Simulation summary

According to GW (G₀W₀@LDA), rock-salt AgCl has a calculated electronic band gap of 2.38 eV. As measured, it has a band gap of 3.2 eV (rock-salt, 300 K, indirect).
According to PBE, GeBi₂Te₄ (#166) (under biaxial strain of -1% in the (0001) plane) has a calculated electronic band gap of 0.61 eV. As measured, unstrained GeBi2Te4 (R-3m) has a band gap of 0.18 eV.
According to GLLB-SC, a sheet of MgP2SnS6 (+0.8% biaxial strain in its plane) has a calculated electronic band gap of 3.17 eV.
According to PBE, Ni₂CoRu (#9) (uniaxial [100] strain of +2.4%) has a calculated electronic band gap of 0.00 eV.
At the PBEsol+SOC level, CdSnAs2 (R-3m) shows a calculated electronic band gap of 0.00 eV. As measured, CdSnAs2 (chalcopyrite, I-42d) has a band gap of 0.26 eV (298 K).
According to PBEsol, ZnCdTe₂ (#160) (under biaxial strain of -2.25% in the (0001) plane) has a calculated electronic band gap of 0.77 eV.
According to LDA, Cr2NiO3 (P-3m1) has a calculated electronic band gap of 0.00 eV.
At the PBEsol level, HfAl₂SrO₆ (#155) shows a calculated electronic band gap of 3.69 eV.
According to HSE06@PBE, Al₅Ga₃As₈ (#156) (ordered P3m1 structure with 38% unlike-atom pairs) has a calculated electronic band gap of 1.71 eV.
At the HSE06@PBE level, HgPbS₂ (#160) shows a calculated electronic band gap of 1.03 eV.
According to LDA, Sr2ZrHfO6 (Amm2) has a calculated electronic band gap of 3.43 eV.
According to GFN1-xTB (tight binding), SnSi₇ (#146) (at p = 6 GPa) has a calculated electronic band gap of 0.00 eV.